O solute at the Ir Σ5(310)[001] STGB (fcc) (1.07 solute atoms per nm²) was studied in r2SCAN (remark: this method missed its lab check), where its min. E_seg, E(most stable segregation site) − E(most stable site in bulk Ir) equals -1.35 eV.